Calculated properties

cubic boron arsenide, Cr on the B site (Cr<sub>B</sub>), charge state +1, 2 unpaired electrons, free-carrier scattering neglected, defect concentration 1 × 10²⁰ cm⁻³ by HSE06 (partly with r²SCAN force constants) + T-matrix and Boltzmann transport (remark: the same calculation in r2SCAN missed its lab check on dopants that give free carriers; leaves out scattering by the defect's spin or reorientation; from a small supercell, whose images affect the defect strongly) => lattice thermal conductivity at 200 K 159 W/(m K), lattice thermal conductivity at 400 K 107 W/(m K), lattice thermal conductivity at 600 K 88.0 W/(m K)
wurtzite zinc oxide, Sn on the Zn site (Sn<sub>Zn</sub>), defects of charge +2 at 1×10²⁰ cm⁻³, no scattering by free electrons or holes, mean over crystal directions by r²SCAN + T-matrix and Boltzmann transport (remark: this method missed its lab check on dopants that give free carriers; the defect's scattering is probably a little low; the change in the bonds probably reaches beyond the atoms calculated) => lattice thermal conductivity at 200 K 48.0 W/(m K), lattice thermal conductivity at 400 K 24.6 W/(m K), lattice thermal conductivity at 600 K 16.2 W/(m K)
zinc-blende CdTe (F-43m) by HSE06 (partly with r²SCAN force constants) + Boltzmann transport (3- and 4-phonon and isotope scattering) (remark: well above measurements, though those samples conduct poorly) => lattice thermal conductivity at 200 K 10.9 W/(m K), lattice thermal conductivity at 300 K 6.62 W/(m K), lattice thermal conductivity at 400 K 4.63 W/(m K), lattice thermal conductivity at 600 K 2.75 W/(m K); vs expt.: thermal conductivity 0.06 W/(cm K) (zincblende)
cubic gallium arsenide, W on the Ga site (W<sub>Ga</sub>), charge state +1, 2 unpaired electrons, free-carrier scattering neglected, defect concentration 1 × 10²⁰ cm⁻³ by r²SCAN + T-matrix and Boltzmann transport (remark: this method missed its lab check on dopants that give free carriers; the defect's scattering is probably a little low; leaves out scattering by the defect's spin or reorientation) => lattice thermal conductivity at 200 K 35.9 W/(m K), lattice thermal conductivity at 400 K 20.5 W/(m K), lattice thermal conductivity at 600 K 14.3 W/(m K)
zincblende boron phosphide (F-43m, cubic), interstitial Ni atom (Ni<sub>i</sub>), with 1 × 10²⁰ cm⁻³ of charge-neutral defects by r²SCAN + T-matrix and Boltzmann transport (remark: this method missed its lab check) => lattice thermal conductivity at 200 K 311 W/(m K), lattice thermal conductivity at 400 K 171 W/(m K), lattice thermal conductivity at 600 K 120 W/(m K)
corundum (aluminum oxide), Rh on the Al site (Rh<sub>Al</sub>), defect charge q = 0, n<sub>def</sub> = 1 × 10^20 cm^-3, orientation-averaged by HSE06 (partly with r²SCAN force constants) + T-matrix and Boltzmann transport (remark: the same calculation in r2SCAN missed its lab check) => lattice thermal conductivity at 200 K 51.0 W/(m K), lattice thermal conductivity at 400 K 22.2 W/(m K), lattice thermal conductivity at 600 K 14.8 W/(m K)
zinc-blende GaSb (F-43m), P on Ga's site, neutral, 1e20 defects/cm³ by HSE06 (partly with r²SCAN force constants) + T-matrix and Boltzmann transport (remark: the same calculation in r2SCAN missed its lab check; rough, as its electronic state depends on the k-points; the force constants are rough) => lattice thermal conductivity at 200 K 16.4 W/(m K), lattice thermal conductivity at 400 K 10.3 W/(m K), lattice thermal conductivity at 600 K 7.54 W/(m K)
β-silicon nitride, Li on the Si site (Li<sub>Si</sub>), defects of charge -3 at 1×10²⁰ cm⁻³, no scattering by free electrons or holes, mean over crystal directions by HSE06 (partly with r²SCAN force constants) + T-matrix and Boltzmann transport (remark: the same calculation in r2SCAN missed its lab check on dopants that give free carriers; the defect's scattering is probably a little low; this method makes the pure crystal's conductivity far too high) => lattice thermal conductivity at 200 K 156 W/(m K), lattice thermal conductivity at 400 K 80.7 W/(m K), lattice thermal conductivity at 600 K 56.0 W/(m K)
3C-silicon carbide (F-43m, cubic), Gd on the C site (Gd<sub>C</sub>), 1×10²⁰ cm⁻³ defects in the +3 charge state, Gd displaced from the lattice site on relaxation, without phonon–carrier scattering by PBEsol (partly with r²SCAN force constants) + T-matrix and Boltzmann transport (remark: the same calculation in r2SCAN missed its lab check on dopants that give free carriers; the defect's scattering is probably a little low; may not be converged in the phonon mesh; from a small supercell, whose images affect the defect strongly) => lattice thermal conductivity at 200 K 135 W/(m K), lattice thermal conductivity at 400 K 96.8 W/(m K), lattice thermal conductivity at 600 K 77.4 W/(m K)
hexagonal gallium nitride, Si on the Ga site (Si<sub>Ga</sub>), defects of charge +1 at 1×10²⁰ cm⁻³, no scattering by free electrons or holes, mean over crystal directions by HSE06 (partly with r²SCAN force constants) + T-matrix and Boltzmann transport (remark: the same calculation in r2SCAN missed its lab check on dopants that give free carriers; the defect's scattering is probably a little low) => lattice thermal conductivity at 200 K 268 W/(m K), lattice thermal conductivity at 400 K 121 W/(m K), lattice thermal conductivity at 600 K 80.3 W/(m K)
zinc-blende InAs (F-43m), vacancy on As's site, charge +3, no free-carrier scattering, 1e20 defects/cm³ by PBEsol (partly with r²SCAN force constants) + T-matrix and Boltzmann transport (remark: the same calculation in r2SCAN missed its lab check on dopants that give free carriers; the defect's scattering is probably a little low; the host's gap nearly or wholly closes in this functional; a lower structure may have been missed; this charge state may not be the stable one) => lattice thermal conductivity at 200 K 9.70 W/(m K), lattice thermal conductivity at 400 K 5.90 W/(m K), lattice thermal conductivity at 600 K 4.28 W/(m K)
zincblende aluminum antimonide, Cu on the Al site (Cu<sub>Al</sub>), 1E20 defects/cc, defect charge -2, free-carrier scattering off by r²SCAN + T-matrix and Boltzmann transport (remark: this method missed its lab check on dopants that give free carriers; the defect's scattering is probably a little low) => lattice thermal conductivity at 200 K 50.6 W/(m K), lattice thermal conductivity at 400 K 27.7 W/(m K), lattice thermal conductivity at 600 K 18.8 W/(m K)
BN (F-43m), interstitial As, charge -1, no free-carrier scattering, 1e20 defects/cm³ by HSE06 (partly with r²SCAN force constants) + T-matrix and Boltzmann transport (remark: the same calculation in r2SCAN missed its lab check on dopants that give free carriers; the defect's scattering is probably a little low; from a small supercell, whose images affect the defect strongly) => lattice thermal conductivity at 200 K 434 W/(m K), lattice thermal conductivity at 400 K 232 W/(m K), lattice thermal conductivity at 600 K 204 W/(m K)
zincblende Ge<sub>0.5</sub>Si<sub>0.5</sub>, Re on the Si site (Re<sub>Si</sub>), ordered host, 1×10²⁰ defects per cm³ in charge state -1, excluding free-carrier scattering by PBEsol (partly with r²SCAN force constants) + T-matrix and Boltzmann transport (remark: the same calculation in r2SCAN missed its lab check on dopants that give free carriers; the real, disordered material conducts heat much less well) => lattice thermal conductivity at 200 K 48.4 W/(m K), lattice thermal conductivity at 400 K 29.2 W/(m K), lattice thermal conductivity at 600 K 21.8 W/(m K)
zinc-blende InP (F-43m), Co on In's site, charge -1, 3 unpaired electrons, no free-carrier scattering, 1e20 defects/cm³ by PBEsol (partly with r²SCAN force constants) + T-matrix and Boltzmann transport (remark: the same calculation in r2SCAN missed its lab check on dopants that give free carriers; the defect's scattering is probably a little low; leaves out scattering by the defect's spin or reorientation) => lattice thermal conductivity at 200 K 41.6 W/(m K), lattice thermal conductivity at 400 K 21.7 W/(m K), lattice thermal conductivity at 600 K 13.9 W/(m K)
cubic diamond (carbon), substitutional O impurity (O<sub>C</sub>), 1E20 defects/cc, defect charge -2, free-carrier scattering off by r²SCAN + T-matrix and Boltzmann transport (remark: this method missed its lab check on dopants that give free carriers) => lattice thermal conductivity at 200 K 1360 W/(m K), lattice thermal conductivity at 400 K 513 W/(m K), lattice thermal conductivity at 600 K 418 W/(m K)
β-gallium(III) oxide (C2/m, monoclinic), Ti on the Ga site (Ti<sub>Ga</sub>), octahedrally coordinated Ga site, q = +1, defect density 1e20 cm⁻³, without phonon-carrier scattering, orientation-averaged by r²SCAN + T-matrix and Boltzmann transport (remark: this method missed its lab check on dopants that give free carriers; the defect's scattering is probably a little low; the change in the bonds probably reaches beyond the atoms calculated) => lattice thermal conductivity at 200 K 29.6 W/(m K), lattice thermal conductivity at 400 K 13.0 W/(m K), lattice thermal conductivity at 600 K 8.41 W/(m K)
wurtzite AlN (P63mc), Cd on Al's site, charge -1, no free-carrier scattering, 1e20 defects/cm³, averaged over directions by r²SCAN + T-matrix and Boltzmann transport (remark: this method missed its lab check on dopants that give free carriers; the defect's scattering is probably a little low) => lattice thermal conductivity at 200 K 178 W/(m K), lattice thermal conductivity at 400 K 106 W/(m K), lattice thermal conductivity at 600 K 76.9 W/(m K)
zincblende aluminum phosphide (F-43m, cubic), H on the P site (H<sub>P</sub>), 1×10²⁰ cm⁻³ defects in the +2 charge state, H displaced from the lattice site on relaxation, without phonon–carrier scattering by PBEsol (partly with r²SCAN force constants) + T-matrix and Boltzmann transport (remark: the same calculation in r2SCAN missed its lab check on dopants that give free carriers; the defect's scattering is probably a little low) => lattice thermal conductivity at 200 K 45.4 W/(m K), lattice thermal conductivity at 400 K 26.6 W/(m K), lattice thermal conductivity at 600 K 19.4 W/(m K)
zincblende zinc selenide (F-43m, cubic), Mg on the Zn site (Mg<sub>Zn</sub>), with 1 × 10²⁰ cm⁻³ of charge-neutral defects by PBEsol (partly with r²SCAN force constants) + T-matrix and Boltzmann transport (remark: the same calculation in r2SCAN missed its lab check) => lattice thermal conductivity at 200 K 26.0 W/(m K), lattice thermal conductivity at 400 K 12.0 W/(m K), lattice thermal conductivity at 600 K 7.43 W/(m K)
zinc-blende GaP (F-43m), La on Ga's site, neutral, 1e20 defects/cm³ by HSE06 (partly with r²SCAN force constants) + T-matrix and Boltzmann transport (remark: the same calculation in r2SCAN missed its lab check; from a small supercell, whose images affect the defect strongly) => lattice thermal conductivity at 200 K 39.2 W/(m K), lattice thermal conductivity at 400 K 24.7 W/(m K), lattice thermal conductivity at 600 K 18.7 W/(m K)
zincblende aluminum arsenide, Ru on the Al site (Ru<sub>Al</sub>), 1E20 defects/cc, defect charge +1, free-carrier scattering off by PBEsol (partly with r²SCAN force constants) + T-matrix and Boltzmann transport (remark: the same calculation in r2SCAN missed its lab check on dopants that give free carriers; the defect's scattering is probably a little low) => lattice thermal conductivity at 200 K 51.9 W/(m K), lattice thermal conductivity at 400 K 28.8 W/(m K), lattice thermal conductivity at 600 K 19.8 W/(m K)
magnesium oxide (Fm-3m, cubic), Cl on the O site (Cl<sub>O</sub>), 1E20 defects/cc, defect charge +1, free-carrier scattering off by PBEsol (partly with r²SCAN force constants) + T-matrix and Boltzmann transport (remark: the same calculation in r2SCAN missed its lab check on dopants that give free carriers; the defect's scattering is probably a little low) => lattice thermal conductivity at 200 K 65.3 W/(m K), lattice thermal conductivity at 400 K 32.4 W/(m K), lattice thermal conductivity at 600 K 21.2 W/(m K)
diamond-cubic germanium (Fd-3m, cubic), interstitial Al atom (Al<sub>i</sub>), 1E20 defects/cc, defect charge +1, free-carrier scattering off by r²SCAN + T-matrix and Boltzmann transport (remark: this method missed its lab check on dopants that give free carriers) => lattice thermal conductivity at 200 K 58.1 W/(m K), lattice thermal conductivity at 400 K 31.1 W/(m K), lattice thermal conductivity at 600 K 21.6 W/(m K)